At the r2SCAN level, a (110) slab of W<sub>3</sub>Ru<sub>2</sub>SiC (Fd-3m) shows an E<sub>surf</sub> of 2.8 J m⁻².

According to derived from HSE06, and from the study of doping limits (r²SCAN, against HSE06's band edges), LuAgCu<sub>3</sub>In<sub>3</sub>Si<sub>4</sub>S<sub>16</sub> (P-4) has a Fermi energy range ΔE<sub>F</sub> between the two doping limits of 0.31 eV.

At the r2SCAN level, a (101) slab of scheelite-type SrZnF<sub>4</sub> shows an E<sub>surf</sub> of 0.6 J m⁻².

At the HSE06 level, Mg<sub>2</sub>PdO<sub>4</sub> (P4<sub>1</sub>22) shows a calculated band gap of 3.4 eV.

According to r2SCAN, Cd<sub>4</sub>Te<sub>3</sub>Se (I-42m) has a ρ of 5.62 g/cm^3, a formation energy with respect to competing phases of 7 meV/atom and a cohesion energy of 2.31 eV atom⁻¹.

According to r2SCAN, SbAsO<sub>4</sub> (Pnma) has a ΔE<sub>f</sub> of -1.4 eV atom⁻¹.

At the r2SCAN level, a neutral O vacancy in Y2Zn4HfO4S5 (P-4m2) (O-rich) shows a defect formation energy of 6.3 eV.

At the r²SCAN+rVV10 level, a (0001) slab of GaSCl (P3m1) (remark: may be polar) shows an E<sub>surf</sub> of 0.2 J m⁻².

At the band alignment (HSE06, as a correction to r²SCAN) level, a (201) slab of LuHfTaO<sub>6</sub> (P2<sub>1</sub>2<sub>1</sub>2<sub>1</sub>) (against: GaAs) (remark: about 0.8 eV more on a face of like energy) shows a hole barrier height Φ<sub>h</sub> from GaAs (HSE06) of 2.19 eV.

According to r2SCAN, SrNiGa<sub>2</sub>Ge (I4mm) has a ρ of 6.27 g/cm^3, a formation energy with respect to competing phases of 50 meV/atom, a cohesion energy of 3.70 eV atom⁻¹ and a density of states at the Fermi level of 0.40 per eV per atom.

At the r2SCAN level, Na<sub>3</sub>Sr<sub>2</sub>NbO<sub>6</sub> (Fddd) shows a mean atomic volume of 14 A^3/atom.

At the r2SCAN level, YAgSe<sub>2</sub> (Pnma) shows a bulk modulus of 53 GPa.